When NiW$_{3}$B$_{4}$ (space group No. 8) is calculated with r2SCAN, the smallest first-neighbour distance of tungsten is 2.269 Å and the maximum first-shell bond length around tungsten is 2.403 Å.
We ran r²SCAN+D3(BJ) on Mo2W2Se7S (space group Cm) and found that its smallest first-neighbour distance of tungsten is 2.524 Å and its maximum first-shell bond length around tungsten is 2.527 Å.